According to r²SCAN, PbZr2N2 (space group #129) has an energy of formation of -1.38 eV/atom. At the r²SCAN level, Ac2Pd6Si (space group #166) shows a bulk modulus of 115 GPa. According to r²SCAN, CuPt-ordered InGaP2 (space group R3m) has an energy of formation of -0.41 eV/atom. At the HSE level, AgAl3AsPS2 (space group Pmc21) (carriers: holes) shows a hole mass in HSE06, in the lightest direction of 0.20 mₑ, a hole mass in HSE06, in the heaviest direction of 13.55 mₑ, an assured density-of-states mass of the holes in HSE06 of 0.97 mₑ, a complexity factor of the holes in HSE06 of 2.6, an assured complexity factor of the holes in HSE06 of 2.6 and a least vertical distance from the holes' band to the next, near its edge, in HSE06 of 0.25 eV. According to r²SCAN, Ti3WC4 (space group Pm-3m) has a density of 7.71 g/cm³, an energy above competing phases of 24 meV/atom, a cohesive energy of 7.34 eV/atom and a states at Fermi level of 0.30 per eV per atom. At the r2SCAN+rVV10 level, interstitial Ag in Mg2SnTe4 (space group I-4) shows a volume that one added Ag atom takes up of 30.3 Å³ and a change of the cell's net moment with one Ag atom added of 0.00 μB. At the DD-RSH-CAM with spin-orbit coupling level, Li2Ca2MgSn2Te6 (space group R3m) shows a calculated excess of the least direct gap over the band gap by DD-RSH-CAM of 0.00 eV. According to r2SCAN, with faces that a learned potential relaxed and DFT didn't, Fe10Ga3Sb4 (space group #176) has a formation energy of a 5 nm particle, from slabs that a learned potential relaxed and DFT didn't of 0.201 eV per atom.